{"formula": "monoclinic ScMg", "sg": "C2/m, No. 12", "xc": "LDA", "remark": "doubtful: it includes the strain energy of another functional's geometry", "energy of mixing from Sc and Mg in the P63/mmc structure [meV/atom]": 12.65}